gallium bismuth antimonide (Ga₂BiSb) (P4̄m2, #115), ordered, space group P4̄m2, 67% unlike pairs / PET-MAD-S 1.6 (machine-learned potential) / energy relative to the P-4m2 order with 17% unlike pairs 3.615 meV/atom